Task: estimate the HSE06 result for O/2H-WS2 (adatom on a free-standing monolayer, εxx = εyy = +4%).
Answer: most stable charge with Fermi level in mid gap 0.00 e and only stable charge 0.00 e

Q: What does HSE06 give for a defect pair of the H interstitial and a Ga-site vacancy in zinc-blende gallium(III) arsenide [F-43m] (charge -1, spin 1/2, about Cs symmetry, nucleus: Ga with 4 As at 2.43 to 2.48 Å, 2.43 Å from the atom with the most spin, mean of 2 alike) (remark: probably depends on the cell's size; rough, as it's sensitive to the k-mesh; the isotropic part lacks core polarization)?
A: The isotropic ⁶⁹Ga hyperfine coupling a is -34.6 MHz and the axial ⁶⁹Ga hyperfine coupling b (A∥ = a + 2b) is 2.05 MHz.